DFT results

r²SCAN+rVV10 run on Pm-3m NdB6(111) on P3121 BaZnO2(0001) finished: shortest distance across the interface = 1.48 Å, interface dipole barrier = 1.81 eV
r²SCAN+rVV10 with HSE06 band edges run on orthorhombic SrZnO2(001) contacted by perovskite Ti3AlN(111) (remark: this method failed a lab check: a barrier's change between two metals on one substrate) finished: electron barrier height = 0.598 eV, hole barrier height = 3.26 eV
r²SCAN run on Sb3W electrode on a-HfSiO4 (remark: a learned potential made the glass) finished: work function of the separated electrode = 4.39 eV, unrelaxed work of separation = 0.159 J/m2
r²SCAN+rVV10 run on Cu6InGe [Pmm2] finished: calculated density = 9.13 g cm⁻³, formation energy with respect to competing phases = 22 meV/atom, cohesive energy = 3.93 eV/atom, DOS at EF = 0.29 per eV per atom